Calculated properties

crystal & case & functional & remark & result \\
\hline
hydrogen interstitial defect in amorphous In-Ga-Zn oxide of metal composition In:Ga:Zn = 3:1:2 & averaged over samples & HSE06 + transition-state theory with r²SCAN prefactors & a learned potential made the glass; the activation energy is too high, to judge by measurements & effective activation energy of defect diffusion, charge state +1, 100 to 400 °C 1.22 eV \\
hydrogen interstitial defect in amorphous In-Ga-Zn oxide of metal composition In:Ga:Zn = 2:2:1 & 168-atom cell, configuration 2 & r²SCAN + transition-state theory & a learned potential made the glass; the activation energy is too high, to judge by measurements & effective activation energy of defect diffusion, charge state +1, 100 to 400 °C 1.26 eV; common logarithm of the pre-exponential diffusion constant D₀ in cm² s⁻¹, charge state +1, 100 to 400 °C -1.3 \\
hydrogen interstitial defect in amorphous In-Ga-Zn oxide of metal composition In:Ga:Zn = 2:1:1 & 171-atom cell, configuration 6 & r²SCAN + transition-state theory & a learned potential made the glass; the activation energy is too high, to judge by measurements & effective activation energy of defect diffusion, charge state +1, 100 to 400 °C 1.20 eV; common logarithm of the pre-exponential diffusion constant D₀ in cm² s⁻¹, charge state +1, 100 to 400 °C -2.0 \\
V_O defect in amorphous In-Zn oxide, In/Zn = 1/3 & 153-atom cell, configuration 5 & r²SCAN + transition-state theory & a learned potential made the glass; not checked against measurements & effective activation energy of defect diffusion, charge state +2, 100 to 400 °C 1.07 eV; common logarithm of the pre-exponential diffusion constant D₀ in cm² s⁻¹, charge state +2, 100 to 400 °C -0.7 \\
interstitial H in amorphous InGaZnO4 (cooled at 270 K/ps) & 168-atom sample no. 3 & HISS + transition-state theory with r²SCAN prefactors & a learned potential made the glass; the activation energy is too high, to judge by measurements & effective activation energy of defect diffusion, charge state +1, 100 to 400 °C 1.66 eV; common logarithm of the pre-exponential diffusion constant D₀ in cm² s⁻¹, charge state +1, 100 to 400 °C -1.2 \\
interstitial H in amorphous Ga-Zn-O with an Ga/Zn atomic ratio of 1/5 & averaged over samples & r²SCAN + transition-state theory & a learned potential made the glass; the activation energy is too high, to judge by measurements & effective activation energy of defect diffusion, charge state +1, 100 to 400 °C 1.16 eV \\
interstitial H in amorphous In-Zn oxide (In:Zn = 5:1) & 174-atom sample no. 3 & DD-PBE0 + transition-state theory with r²SCAN prefactors & a learned potential made the glass; the activation energy is too high, to judge by measurements; corrected for the glass's own relaxation & effective activation energy of defect diffusion, charge state +1, 100 to 400 °C 1.05 eV; common logarithm of the pre-exponential diffusion constant D₀ in cm² s⁻¹, charge state +1, 100 to 400 °C -1.4 \\
V_O defect in amorphous In-Ga oxide, In/Ga = 2/1 & 180-atom cell, configuration 6 & r²SCAN + transition-state theory & a learned potential made the glass; not checked against measurements; corrected for the glass's own relaxation & effective activation energy of defect diffusion, charge state +2, 100 to 400 °C 1.73 eV; common logarithm of the pre-exponential diffusion constant D₀ in cm² s⁻¹, charge state +2, 100 to 400 °C -0.9 \\
interstitial H in amorphous In-Ga oxide (In:Ga = 1:5) & 180-atom sample no. 7 & HSE06 (relaxed in HSE06) + transition-state theory with r²SCAN prefactors & a learned potential made the glass; the activation energy is too high, to judge by measurements & effective activation energy of defect diffusion, charge state +1, 100 to 400 °C 1.31 eV; common logarithm of the pre-exponential diffusion constant D₀ in cm² s⁻¹, charge state +1, 100 to 400 °C -1.0 \\
oxygen vacancy in amorphous indium–gallium–zinc oxide (In:Ga:Zn atomic ratio 1:3:6) & 154-atom cell, configuration 4 & DD-PBE0 + transition-state theory with r²SCAN prefactors & a learned potential made the glass; not checked against measurements; corrected for the glass's own relaxation & effective activation energy of defect diffusion, charge state +2, 100 to 400 °C 1.20 eV; common logarithm of the pre-exponential diffusion constant D₀ in cm² s⁻¹, charge state +2, 100 to 400 °C -1.0 \\
hydrogen interstitial defect in amorphous In-Ga-Zn oxide of metal composition In:Ga:Zn = 5:1:6 & 162-atom cell, configuration 1 & HSE06 (relaxed in HSE06) + transition-state theory with r²SCAN prefactors & a learned potential made the glass; the activation energy is too high, to judge by measurements & effective activation energy of defect diffusion, charge state +1, 100 to 400 °C 1.09 eV; common logarithm of the pre-exponential diffusion constant D₀ in cm² s⁻¹, charge state +1, 100 to 400 °C -1.2 \\
hydrogen interstitial defect in amorphous In-Ga-Zn oxide of metal composition In:Ga:Zn = 3:2:1 & 174-atom cell, configuration 8 & r²SCAN + transition-state theory & a learned potential made the glass; the activation energy is too high, to judge by measurements & effective activation energy of defect diffusion, charge state +1, 100 to 400 °C 1.05 eV; common logarithm of the pre-exponential diffusion constant D₀ in cm² s⁻¹, charge state +1, 100 to 400 °C -1.7 \\